Computed values

## Zn2GaO2(BO3) [Pbam]
r2SCAN meta-GGA results
shear modulus G: 71 GPa
modulus of elasticity: 190 GPa

## ZrMnAl [#63]
r2SCAN meta-GGA results
net spin moment: 0.1 Bohr magnetons per atom

## LiBaMg2MnO4(PO4)2 [#147]
r2SCAN+rVV10 results
bulk modulus B_0: 56 GPa

## BaAuAs [P63/mmc]
r2SCAN meta-GGA results
net spin moment: 0.0 Bohr magnetons per atom

## K3IrO5 [#71]
HSE06 hybrid DFT results
calculated minimum direct energy gap: 1.27 eV

## Zr3NbMoMnGe3 [Immm]
r2SCAN meta-GGA results
heat of formation: -0.7 eV atom⁻¹

## Cu3Si (tricopper silicide) [#59]
r2SCAN meta-GGA results
bulk modulus B_0: 164 GPa

## Ta2MoO8 [#63], (100) facet
r2SCAN+rVV10 results
remark: a learned potential puts a cut that couldn't be used 0.07 J/m² lower; the crystal distorts in a learned potential
ionisation potential from a semi-local functional: 7.32 eV
electron affinity at the semilocal level: 5.66 eV

## Hf2GeTe2 [#165]
r2SCAN+D4 results
sliding barrier ΔE_slide: 0.21 meV Å⁻²
sliding energy barrier (higher value if there are two interlayer gaps): 0.21 meV Å⁻²

## B7AsO12 [#198]
r2SCAN meta-GGA results
heat of formation: -2.3 eV atom⁻¹

## Cr8Mn [#139], face: (0 0 1)
DFT (PBEsol) results
average surface energy of the equilibrium crystal shape: 3.68 J/m^2
flatness of the Wulff polyhedron: 1
elongation of the Wulff polyhedron: 1
sphericity of the Wulff shape: 0.95
energy of formation of a 5 nm nanocrystal: 0.335 eV atom⁻¹
A({001})/A_total from the Wulff construction: 4 %

## Cs2PoTeO6 [Fm-3m]
r2SCAN meta-GGA results
net spin moment: 0.0 Bohr magnetons per atom

## MgBe2(PO4)2 [R3], (3-1-21) surface
r2SCAN meta-GGA results
surface energy per unit area: 1.0 J/m^2

## LiMg2Zn3Be3ScSe10 [#6]
HSE06 hybrid DFT results
calculated minimum direct energy gap: 2.53 eV

## Mg23Cd7AuGaO32 [#8], (001) facet
r2SCAN meta-GGA results
remark: may be polar
surface energy per unit area: 1.6 J/m^2

## Mg8RhTi31N40 [P4/m]
r2SCAN meta-GGA results
bulk modulus B_0: 270 GPa